Calculated properties

[r2SCAN meta-GGA] Au2AgCu2In2 in C2/m: mean distance from the In site to its 13 nearest neighbours = 2.963 Å